Crystal, Space group, Theory, Result
triclinic SrC₂O₄·H₂O, "P1̄, no. 2", r²SCAN, Bader volume averaged over Sr sites 16.7 Å3; Bader volume averaged over H sites 2.5 Å3; Bader volume averaged over C sites 5.5 Å3; Bader volume averaged over O sites 17.5 Å3
hexagonal MnBe₂, "P6₃/mmc, no. 194", r²SCAN, Bader volume averaged over Mn sites 13.1 Å3; Bader volume averaged over Be sites 3.9 Å3
Dy2GeO5, C2/c, r²SCAN, Bader volume averaged over Dy sites 13.8 Å3; Bader volume averaged over Ge sites 7.9 Å3; Bader volume averaged over O sites 15.3 Å3
orthorhombic Sc₃Mg₄Al, "Immm, no. 71", r²SCAN, Bader volume averaged over Sc sites 16.1 Å3; Bader volume averaged over Mg sites 22.0 Å3; Bader volume averaged over Al sites 39.4 Å3
Rb4CaPu3O12, Im-3m, r2SCAN+U, Bader volume averaged over Rb sites 22.4 Å3; Bader volume averaged over Ca sites 12.3 Å3; Bader volume averaged over Pu sites 13.8 Å3; Bader volume averaged over O sites 14.7 Å3
cubic Ga₃AlP₄, "P4̄3m, no. 215", r²SCAN, Bader volume averaged over Ga sites 14.8 Å3; Bader volume averaged over Al sites 6.3 Å3; Bader volume averaged over P sites 28.1 Å3
orthorhombic Lu₂NiSn₆, "Cmmm, no. 65", r²SCAN, Bader volume averaged over Lu sites 16.7 Å3; Bader volume averaged over Ni sites 14.9 Å3; Bader volume averaged over Sn sites 27.0 Å3
hexagonal Ti₂RhPtGa₂, "P6̄m2, no. 187", r²SCAN, Bader volume averaged over Ti sites 10.3 Å3; Bader volume averaged over Rh sites 19.8 Å3; Bader volume averaged over Pt sites 22.3 Å3; Bader volume averaged over Ga sites 13.5 Å3
cubic MgCuAgAu, "F4̄3m, no. 216", r²SCAN, Bader volume averaged over Mg sites 5.5 Å3; Bader volume averaged over Cu sites 13.2 Å3; Bader volume averaged over Ag sites 19.8 Å3; Bader volume averaged over Au sites 24.7 Å3
tetragonal Zr₂Pt₉Sn, "P4/mmm, no. 123", r²SCAN, Bader volume averaged over Zr sites 11.4 Å3; Bader volume averaged over Pt sites 17.6 Å3; Bader volume averaged over Sn sites 14.0 Å3
tetragonal Sc₄OsCd₃, "P4/mmm, no. 123", r²SCAN, Bader volume averaged over Sc sites 12.2 Å3; Bader volume averaged over Os sites 27.5 Å3; Bader volume averaged over Cd sites 29.1 Å3
orthorhombic La₂NBr₂F, "Ibam, no. 72", r²SCAN, Bader volume averaged over La sites 20.4 Å3; Bader volume averaged over N sites 14.4 Å3; Bader volume averaged over Br sites 32.8 Å3; Bader volume averaged over F sites 13.0 Å3
trigonal RbTlThBr₆, "P3̄1c, no. 163", r2SCAN+rVV10, Bader volume averaged over Rb sites 29.6 Å3; Bader volume averaged over Tl sites 34.0 Å3; Bader volume averaged over Th sites 21.3 Å3; Bader volume averaged over Br sites 43.1 Å3
orthorhombic KGeBr₃ (potassium germanium bromide), "Pna2₁, no. 33", r2SCAN+rVV10, Bader volume averaged over K sites 22.1 Å3; Bader volume averaged over Ge sites 19.2 Å3; Bader volume averaged over Br sites 39.7 Å3
Hf2CrPd, P4/mmm, r²SCAN, Bader volume averaged over Hf sites 15.3 Å3; Bader volume averaged over Cr sites 17.3 Å3; Bader volume averaged over Pd sites 21.5 Å3
monoclinic BaNiIn, "P2₁/m, no. 11", r2SCAN+rVV10, Bader volume averaged over Ba sites 34.6 Å3; Bader volume averaged over Ni sites 16.8 Å3; Bader volume averaged over In sites 33.3 Å3
monoclinic Na₅V₂N₅, "C2/m, no. 12", r²SCAN, Bader volume averaged over Na sites 8.3 Å3; Bader volume averaged over V sites 8.4 Å3; Bader volume averaged over N sites 18.2 Å3
SrCaMgBi2, Cmc21, r2SCAN+rVV10, Bader volume averaged over Sr sites 22.6 Å3; Bader volume averaged over Ca sites 15.5 Å3; Bader volume averaged over Mg sites 8.4 Å3; Bader volume averaged over Bi sites 58.2 Å3
monoclinic Hf₂Ir₃Zn₂, "C2/m, no. 12", r²SCAN, Bader volume averaged over Hf sites 12.3 Å3; Bader volume averaged over Ir sites 21.3 Å3; Bader volume averaged over Zn sites 12.9 Å3
tetragonal Sc₅Mg₄Zr, "P4/mmm, no. 123", r²SCAN, Bader volume averaged over Sc sites 17.9 Å3; Bader volume averaged over Mg sites 27.2 Å3; Bader volume averaged over Zr sites 36.4 Å3
tetragonal LaMg₂AuGe, "I4mm, no. 107", r²SCAN, Bader volume averaged over La sites 24.1 Å3; Bader volume averaged over Mg sites 7.2 Å3; Bader volume averaged over Au sites 40.2 Å3; Bader volume averaged over Ge sites 34.8 Å3
tetragonal SrAuGa₃, "I4mm, no. 107", r²SCAN, Bader volume averaged over Sr sites 18.9 Å3; Bader volume averaged over Au sites 27.8 Å3; Bader volume averaged over Ga sites 19.6 Å3
CoNi2Cu2, P-3m1, r²SCAN, Bader volume averaged over Co sites 10.5 Å3; Bader volume averaged over Ni sites 11.0 Å3; Bader volume averaged over Cu sites 11.1 Å3
Y4CoCr3O12, P-1, r2SCAN+U, Bader volume averaged over Y sites 11.8 Å3; Bader volume averaged over Co sites 7.3 Å3; Bader volume averaged over Cr sites 7.4 Å3; Bader volume averaged over O sites 11.6 Å3
orthorhombic CaNbNi₁₀, "Pmmm, no. 47", r²SCAN, Bader volume averaged over Ca sites 12.1 Å3; Bader volume averaged over Nb sites 14.3 Å3; Bader volume averaged over Ni sites 12.6 Å3
tetragonal CoRh₂Pt₉, "P4/mmm, no. 123", r²SCAN, Bader volume averaged over Co sites 9.7 Å3; Bader volume averaged over Rh sites 13.4 Å3; Bader volume averaged over Pt sites 15.6 Å3
tetragonal C₁₀H₆CaN₄O₄, "I4₁/amd, no. 141", r2SCAN+rVV10, Bader volume averaged over Ca sites 12.0 Å3; Bader volume averaged over C sites 8.3 Å3; Bader volume averaged over O sites 17.3 Å3; Bader volume averaged over N sites 14.7 Å3; Bader volume averaged over H sites 6.2 Å3
YbP5, P21/m, r²SCAN, Bader volume averaged over Yb sites 16.1 Å3; Bader volume averaged over P sites 20.9 Å3
orthorhombic Sc₄Ga₃Al, "Pmm2, no. 25", r²SCAN, Bader volume averaged over Sc sites 12.9 Å3; Bader volume averaged over Ga sites 28.5 Å3; Bader volume averaged over Al sites 24.6 Å3
tetragonal W₂Co, "I4/mcm, no. 140", r²SCAN, Bader volume averaged over W sites 15.2 Å3; Bader volume averaged over Co sites 11.5 Å3
monoclinic Rb₂Mn(SO₄)F₃, "P2₁/c, no. 14", r2SCAN+U, Bader volume averaged over Rb sites 26.6 Å3; Bader volume averaged over Mn sites 7.7 Å3; Bader volume averaged over S sites 3.6 Å3; Bader volume averaged over O sites 17.0 Å3; Bader volume averaged over F sites 15.4 Å3
trigonal GaNH₂, "P3m1, no. 156", r2SCAN+rVV10, Bader volume averaged over Ga sites 11.0 Å3; Bader volume averaged over N sites 14.6 Å3; Bader volume averaged over H sites 7.5 Å3